Crystal & Symmetry & Case & Theory & Result \\
\hline
monoclinic IrVO3 & No. 6 & - & r2SCAN+U & energy of formation -1.7 eV per atom \\
monoclinic MgPd9P12 & No. 14 & NM calculation & r2SCAN+rVV10 & density 6.30 g/cm³; cohesive energy 4.30 eV/atom; states at Fermi level 0.166 per eV per atom \\